First-principles data

crystal  case  method  result
layered hexagonal (held flat) AlN with Sr on 8.33% of the cation sites and Ti on 8.33% of the cation sites  stress-free, one quasi-random Al40Sr4Ti4N48 cell  r²SCAN+rVV10  effective coordination number of N 4.2; mean bond distance of N to its bonded neighbours 1.964 angstrom
zinc blende Al0.75Sc0.25N with Hf on 4.17% of the cation sites and C on 4.17% of the anion sites  stress-free, one quasi-random Al34Sc12Hf2C2N46 cell  r²SCAN+rVV10  effective coordination number of N 3.8; mean bond distance of N to its bonded neighbours 1.946 angstrom; effective coordination number of C 4.0; mean bond distance of C to its bonded neighbours 1.990 angstrom
planar-constrained hexagonal h-Al₀.₇₅Sc₀.₂₅N doped with Hf on 6.25% of cation sites and charge-balanced by 2.08% cation vacancies  epitaxially strained to the (0001) plane of the wurtzite phase at -1% biaxial strain, single Al₃₂Sc₁₂Hf₃N₄₈ SQS  r²SCAN+rVV10  effective coordination number of N 3.4; mean bond distance of N to its bonded neighbours 1.887 angstrom
Ca-Nb codoped zincblende GaN with 16.7% and 8.33% of the cations replaced, respectively  fully relaxed, single Ga₃₆Ca₈Nb₄N₄₈ SQS  r²SCAN+rVV10  effective coordination number of N 3.6; mean bond distance of N to its bonded neighbours 1.971 angstrom
AlN with dual cation substitution by Zn (16.7%) and Zr (16.7%) in the layered-hexagonal (h-BN-type) phase, layers held planar  epitaxially strained to the (0001) plane of the wurtzite phase at +3% biaxial strain, single Al₃₂Zn₈Zr₈N₄₈ SQS  r²SCAN+rVV10  effective coordination number of N 3.9; mean bond distance of N to its bonded neighbours 1.949 angstrom
Be-Si codoped zincblende AlN with 8.33% and 8.33% of the cations replaced, respectively  fully relaxed, single Al₄₀Be₄Si₄N₄₈ SQS  r²SCAN+rVV10  effective coordination number of N 3.9; mean bond distance of N to its bonded neighbours 1.865 angstrom
AlN with dual cation substitution by Li (16.7%) and Ta (16.7%) in the layered-hexagonal (h-BN-type) phase, layers held planar  fully relaxed, single Al₃₂Li₈Ta₈N₄₈ SQS  r²SCAN+rVV10  effective coordination number of N 4.3; mean bond distance of N to its bonded neighbours 1.966 angstrom
layered hexagonal (held flat) AlN with Mg on 8.33% of the cation sites and Zr on 8.33% of the cation sites  clamped to the wurtzite phase's (0001) plane at -2% biaxial strain, one quasi-random Al40Mg4Zr4N48 cell  r²SCAN+rVV10  effective coordination number of N 3.3; mean bond distance of N to its bonded neighbours 1.811 angstrom
GaN with dual cation substitution by Zn (8.33%) and Sn (8.33%) in the layered-hexagonal (h-BN-type) phase, layers held planar  fully relaxed, single Ga₄₀Zn₄Sn₄N₄₈ SQS  r²SCAN+rVV10  effective coordination number of N 3.5; mean bond distance of N to its bonded neighbours 1.954 angstrom
zinc blende Al0.75Sc0.25N with Hf on 2.08% of the cation sites and C on 2.08% of the anion sites  stress-free, one quasi-random Al35Sc12HfCN47 cell  r²SCAN+rVV10  effective coordination number of N 3.9; mean bond distance of N to its bonded neighbours 1.940 angstrom; effective coordination number of C 4.0; mean bond distance of C to its bonded neighbours 1.993 angstrom
AlN with dual cation substitution by Ca (16.7%) and Ti (16.7%) in the layered-hexagonal (h-BN-type) phase, layers held planar  epitaxially strained to the (0001) plane of the wurtzite phase at -1% biaxial strain, single Al₃₂Ca₈Ti₈N₄₈ SQS  r²SCAN+rVV10  effective coordination number of N 3.2; mean bond distance of N to its bonded neighbours 1.859 angstrom
GaN with dual cation substitution by Li (2.08%) and Ti (4.17%) in the layered-hexagonal (h-BN-type) phase, layers held planar  fully relaxed, single Ga₄₅Ti₂LiN₄₈ SQS  r²SCAN+rVV10  effective coordination number of N 3.6; mean bond distance of N to its bonded neighbours 1.942 angstrom
(Zn, Sn)-codoped AlN in the rocksalt structure (25% and 25% of cation sites, respectively)  fully relaxed, single Al₂₄Zn₁₂Sn₁₂N₄₈ SQS  r²SCAN+rVV10  effective coordination number of N 5.6; mean bond distance of N to its bonded neighbours 2.111 angstrom
Ca-Nb codoped zincblende GaN with 33.3% and 16.7% of the cations replaced, respectively  fully relaxed, single Ga₂₄Ca₁₆Nb₈N₄₈ SQS  r²SCAN+rVV10  effective coordination number of N 3.1; mean bond distance of N to its bonded neighbours 1.994 angstrom